* one Cu adatom on H/Ge(100)-(2×1) with H–Ge–Ge–H dimers: rev-vdW-DF2 (remark: the same calculation in r2SCAN+rVV10 missed its lab check on barriers; the adatom is metastable, as it's lower once it enters or rearranges the surface) activation energy for adatom hopping along the easiest direction 0.065 eV, E_a for hopping along the second-fastest diffusion direction 0.337 eV
* a single Mo adatom on Co(0001) under 1.5% of biaxial tension: RPBE (remark: not checked against measurements; functionals disagree on its spin) activation energy for adatom hopping along the easiest direction 0.317 eV
* lone ruthenium adatom on a pseudomorphic Cu monolayer film on Ir(111): r2SCAN+rVV10 (remark: not checked against measurements; the adatom is metastable, as it's lower once it enters or rearranges the surface; it may sink or react before it hops; it's partly embedded in the top layer; the added element's arrangement is assumed) activation energy for adatom hopping along the easiest direction 0.298 eV, activation barrier for atomic exchange between the adatom and the surface layer 0.240 eV
* single tungsten adatom on a pseudomorphic tantalum monolayer on tungsten (110): r2SCAN+rVV10 (remark: not checked against measurements; the added element's arrangement is assumed) activation energy for adatom hopping along the easiest direction 0.606 eV
* a single In adatom on Mo(110): GGA-PBEsol (remark: the same calculation in r2SCAN+rVV10 missed its lab check on barriers) activation energy for adatom hopping along the easiest direction 0.263 eV
* single Y adatom on 1L-MoS2: GGA-PBEsol (remark: the same calculation in r2SCAN+rVV10 missed its lab check on barriers) activation energy for adatom hopping along the easiest direction 0.351 eV
* one rhodium atom adsorbed on the bare (0001) face of β-phase Si3N4: r2SCAN+rVV10 (remark: this method missed its lab check on barriers; the surface is metastable, as it has a lower form) activation energy for adatom hopping along the easiest direction 2.094 eV
* single Ru adatom on C-covered Rh(111) (θ_C = 0.25 ML): r2SCAN+rVV10 (remark: not checked against measurements; the adatom is metastable, as it's lower once it enters or rearranges the surface; the slab's magnetism may be an artefact; the added element's arrangement is assumed) activation energy for adatom hopping along the easiest direction 1.688 eV
* a single Al adatom on Ta(110): r2SCAN+rVV10 (remark: this method missed its lab check on barriers) activation energy for adatom hopping along the easiest direction 0.390 eV
* a single Al adatom on Si(100)-(2×1), with one H on each dimer atom: HSE06//r2SCAN+rVV10 (remark: the same calculation in r2SCAN+rVV10 missed its lab check on barriers; may depend on the cell and k-mesh) activation energy for adatom hopping along the easiest direction 0.101 eV
* a single Ru adatom on bare θ-TaN(0001), ending in Ta: RPBE (remark: the same calculation in r2SCAN+rVV10 missed its lab check on barriers) activation energy for adatom hopping along the easiest direction 0.394 eV
* one adsorbed Co atom on the bare (100) surface of TiN: rev-vdW-DF2 (remark: the same calculation in r2SCAN+rVV10 missed its lab check on barriers; functionals disagree on its spin) activation energy for adatom hopping along the easiest direction 0.199 eV
* single Cu adatom on O-covered Ru(0001) (θ_O = 0.25 ML): r2SCAN+rVV10 (remark: not checked against measurements; the slab's magnetism may be an artefact; the added element's arrangement is assumed) activation energy for adatom hopping along the easiest direction 0.237 eV
* a single Ru adatom on Pd(100): GGA-PBEsol (remark: the same calculation in r2SCAN+rVV10 missed its lab check on barriers) activation energy for adatom hopping along the easiest direction 1.212 eV, activation barrier for atomic exchange between the adatom and the surface layer 0.489 eV
* a single Ru adatom on Cu(111) with Co in a quarter of its top layer: r2SCAN+rVV10 (remark: not checked against measurements; a lower route may have been missed; the added element's arrangement is assumed) activation energy for adatom hopping along the easiest direction 0.590 eV
* single Cu adatom on diamond(111), with one H on each top C atom: GGA-PBEsol (remark: the same calculation in r2SCAN+rVV10 missed its lab check on barriers; a lower site between the capping atoms may have been missed) activation energy for adatom hopping along the easiest direction 0.012 eV